First-principles data

rhombohedral Ge₂MnSe₄ (R3̄m), under an applied pressure of 2 GPa
functional: SOGGA
electronic density of states near the Fermi level (within about 0.2 eV): 0.447 states/eV per atom
spin polarization near the Fermi level: 36.13 %
highest spin moment of any atom: 3.433 μB

monoclinic intermetallic PtCo₄Pd (P2/m), at the lattice parameters of MnCo₄Pd
functional: PBEsol+SOC
electronic density of states near the Fermi level (within about 0.2 eV): 0.883 states/eV per atom
highest spin moment of any atom: 1.773 μB
maximum absolute site-resolved orbital moment m_orb: 0.071 μB

orthorhombic PtSi (Pnma)
functional: DFT-HSE06
electronic density of states near the Fermi level (within about 0.2 eV): 0.178 states/eV per atom

tetragonal intermetallic Fe₂PtPd (P4/mmm), (001) in-plane biaxial strain of +0.8%
functional: BLYP+SOC
electronic density of states near the Fermi level (within about 0.2 eV): 0.733 states/eV per atom
highest spin moment of any atom: 2.879 μB
maximum absolute site-resolved orbital moment m_orb: 0.099 μB